DFT results

formula  symmetry  theory  constant-volume specific heat (Cv, 298 K) [kJ/(kg K)]
BaBiFMg  P4/nmm  r²SCAN+rVV10  0.243
LiCoAsO4  Pnma  r²SCAN+U  0.635
aluminum arsenate  Cmmm  r²SCAN  0.577
Cu4P8Si  I4_1/a  r²SCAN  0.521
rock-salt NaF  Fm-3m  r²SCAN  1.06
CdK4P2  R-3m  r²SCAN+rVV10  0.507
CoO13Te6  P-1  r²SCAN+U  0.383
matlockite-type barium fluoroiodide  P4/nmm  r²SCAN+rVV10  0.254